Calculated properties

According to LDA on r2SCAN+rVV10 geometries, a shorted capacitor of polar (Pca21) Hf0.5Zr0.5O2 (111) between Pt(111) electrodes (6 cation planes thick, ordered alloy, fcc Pt strained to fit the film, abrupt single-domain model, polarization counted from cubic fluorite, with W in place of all the outermost cations and 1 O added for each outermost cation at its top interface, polarized toward the top interface) (remark: not checked against measurements; an electrode reconstructed; the film became distorted at an interface) has an internal electric field along the film normal (positive along the polarization) of -2.7 MV/cm.
At the r2SCAN+rVV10 level, a short-circuited VN(111)/ZrO2(001)/VN(111) capacitor with a polar Pca2_1 film and N-terminated electrodes (8 cation planes thick, rock-salt VN strained to fit the film, abrupt single-domain model, polarization counted from cubic fluorite) (remark: not checked against measurements; the electrode is strained by up to 5.0%; an electrode reconstructed) shows an internal electric field along the film normal (positive along the polarization) of 4.9 MV/cm.
According to PBEsol on r2SCAN+rVV10 geometries, a shorted PbTiO3-based FeCAP (P4mm phase, (001) orientation) with Au(001) electrodes (17 cation planes thick, ending in TiO2, fcc Au strained to fit the film, abrupt single-domain model) (remark: not checked against measurements; the electrode is strained by up to 5.7%; sensitive to the k-mesh; a band edge is near the Fermi level in r2SCAN+rVV10, so carriers may spill into the film) has an internal electric field along the film normal (positive along the polarization) of -2.6 MV/cm.
According to RPBE on r2SCAN+rVV10 geometries, a (001)-oriented polar orthorhombic ZrO2 film (space group Pca2_1) between two short-circuited RhAl(110) electrodes (8 cation planes thick, CsCl-type RhAl strained to fit the film, abrupt single-domain model, polarization counted from cubic fluorite) (remark: not checked against measurements) has an internal electric field along the film normal (positive along the polarization) of 2.9 MV/cm.
According to TASK on r2SCAN+rVV10 geometries, a short-circuited TiN(111)/HfO2(001)/TiN(111) capacitor with a polar Pca2_1 film and Ti-terminated electrodes (8 cation planes thick, rock-salt TiN strained to fit the film, abrupt single-domain model, polarization counted from cubic fluorite, with 1/2 O removed for each outermost cation at its top interface, polarized away from the top interface) (remark: not checked against measurements) has an internal electric field along the film normal (positive along the polarization) of -0.2 MV/cm.
According to PBEsol on r2SCAN+rVV10 geometries, (0001)-oriented wurtzite-type AlN between Ru(0001) electrodes at zero bias (8 cation planes thick, hcp Ru strained to fit the film, abrupt single-domain model, with 1 N added for each outermost cation at its top interface, polarized away from the top interface) (remark: not checked against measurements) has an internal electric field along the film normal (positive along the polarization) of -0.2 MV/cm.
According to PBEsol on r2SCAN+rVV10 geometries, a short-circuited metal-insulator-metal stack (metal: Pt(111), insulator: wurtzite AlN(0001)) (8 cation planes thick, fcc Pt strained to fit the film, abrupt single-domain model, with 1/3 N removed for each outermost cation at its top interface, polarized toward the top interface) (remark: not checked against measurements; an electrode reconstructed) has an internal electric field along the film normal (positive along the polarization) of -10.4 MV/cm.
At the RPBE on r2SCAN+rVV10 geometries level, a short-circuited metal-insulator-metal stack (metal: Mo(110), insulator: wurtzite Al0.67Sc0.33N(0001)) (8 cation planes thick, ordered alloy with zigzag chains of the rarer cation, bcc Mo strained to fit the film, abrupt single-domain model, with 1/3 N added for each outermost cation at its top interface, polarized away from the top interface) (remark: not checked against measurements; an electrode reconstructed) shows an internal electric field along the film normal (positive along the polarization) of 1.4 MV/cm.
At the PBEsol on r2SCAN+rVV10 geometries level, the Pt/o-ZrO2/Pt stack in short circuit ((001)-oriented Pca2_1 film, (111)-oriented metal) (8 cation planes thick, fcc Pt strained to fit the film, abrupt single-domain model, polarization counted from cubic fluorite) (remark: not checked against measurements; the electrode is strained by up to 5.3%; an electrode reconstructed) shows an internal electric field along the film normal (positive along the polarization) of 2.3 MV/cm.
At the r2SCAN+rVV10 level, the Ag/o-Hf0.5Zr0.5O2/Ag stack in short circuit ((001)-oriented Pca2_1 film, (111)-oriented metal) (8 cation planes thick, ordered alloy, fcc Ag strained to fit the film, abrupt single-domain model, polarization counted from cubic fluorite) (remark: not checked against measurements) shows an internal electric field along the film normal (positive along the polarization) of 3.3 MV/cm.
At the r2SCAN+rVV10 level, the W/o-Hf0.5Zr0.5O2/W stack in short circuit ((001)-oriented Pca2_1 film, (110)-oriented metal) (8 cation planes thick, ordered alloy, bcc W strained to fit the film, abrupt single-domain model, polarization counted from cubic fluorite, with Ta in place of the metal of the electrode's first plane at its top interface, polarized toward the top interface) (remark: not checked against measurements) shows an internal electric field along the film normal (positive along the polarization) of -0.5 MV/cm.
At the RPBE on r2SCAN+rVV10 geometries level, a shorted metal/ferroelectric/metal capacitor with a tetragonal PbTiO3 (001) film (space group P4mm) between a SrO-ended SrRuO3(001) bottom contact and a Pd(001) top contact (17 cation planes thick, ending in TiO2, cubic perovskite SrRuO3 and fcc Pd strained to fit the film, abrupt single-domain model, polarized away from the top interface) (remark: not checked against measurements; carriers spilled into the film in r2SCAN+rVV10, so barriers and fields reflect a pinned band edge, not the interface) shows an internal electric field along the film normal (positive along the polarization) of -3.6 MV/cm.
According to RPBE on r2SCAN+rVV10 geometries, a shorted capacitor of polar (Pca21) Hf0.5Zr0.5O2 (111) between Ir(111) electrodes (6 cation planes thick, ordered alloy, fcc Ir strained to fit the film, abrupt single-domain model, polarization counted from cubic fluorite, with 1/2 H added for each outermost cation at its top interface, polarized away from the top interface) (remark: not checked against measurements) has an internal electric field along the film normal (positive along the polarization) of 0.6 MV/cm.
According to TASK on r2SCAN+rVV10 geometries, a (001)-oriented ferroelectric PbZr0.5Ti0.5O3 film (P4mm) sandwiched between short-circuited iridium-terminated IrAl(001) electrodes (16 cation planes thick, ending in (Zr,Ti)O2 below and PbO above, ordered alloy, CsCl-type IrAl strained to fit the film, abrupt single-domain model, polarized away from the top interface) (remark: not checked against measurements; the electrode is strained by up to 5.7%; carriers spilled into the film in r2SCAN+rVV10, so barriers and fields reflect a pinned band edge, not the interface) has an internal electric field along the film normal (positive along the polarization) of -5.3 MV/cm.
At the r2SCAN+rVV10 level, a shorted capacitor of polar (Pca21) HfO2 (111) between Ru(0001) electrodes (6 cation planes thick, hcp Ru strained to fit the film, abrupt single-domain model, polarization counted from cubic fluorite, with 1/2 O added for each outermost cation at its top interface, polarized away from the top interface) (remark: not checked against measurements) shows an internal electric field along the film normal (positive along the polarization) of -2.3 MV/cm.
At the RPBE on r2SCAN+rVV10 geometries level, a shorted PbZr0.5Ti0.5O3-based FeCAP (P4mm phase, (001) orientation) with Pd(001) electrodes (17 cation planes thick, ending in PbO, ordered alloy, fcc Pd strained to fit the film, single domain) (remark: not checked against measurements; an interface reacted) shows an internal electric field along the film normal (positive along the polarization) of 0.6 MV/cm.